Calculated properties

Formula & System & Functional & Remark & Segregation energy from a substitutional site in bulk RhAl (negative if bound) (most stable site) [eV] \\
\hline
Σ3 (112)[1-10] symmetric tilt CSL boundary in CsCl-type RhAl with Al substituted by Zr & Γ = 1/0.87 atoms/nm² & r2SCAN & not checked against measurements & -0.66 \\